| crystal | symmetry | theory | net magnetic moment μ [μB per atom] |
|---|---|---|---|
| CuPt2O4 | P42/mmc | r2SCAN | 0.00 |